First-principles data

* wurtzite aluminum arsenide: LDA elastic constant C33 154.2 GPa, elastic constant C44 32.26 GPa, Poisson's ratio (Hill average) 0.276, Vickers hardness (empirical estimate) 6.008 GPa, longitudinal speed of sound in a polycrystal 5.821 km/s, transverse speed of sound in a polycrystal 3.238 km/s [experimental value: AlAs (F-43m): Poisson's ratio = 0.27, longitudinal speed of sound = 5.7 km/s (approximate, derived from GaAs/AlAs superlattice line frequencies with elastic model, along growth axis, Raman folded acoustic phonons); AlAs (zincblende, F-43m): Vickers hardness = 5 GPa]
* rhombohedral CsNaO₈I₂ (No. 166): GGA-PBEsol elastic constant C33 33.31 GPa, elastic constant C44 4.38 GPa, Poisson's ratio (Hill average) 0.311, longitudinal speed of sound in a polycrystal 2.365 km/s, transverse speed of sound in a polycrystal 1.239 km/s, elastic Debye temperature 156.4 K